Calculations on Na2Pb2S3 [#12] with MACE-MPA-0 (machine-learned potential) yield a lowest optical phonon at the zone centre (negative if imaginary) of 41.45 cm⁻¹.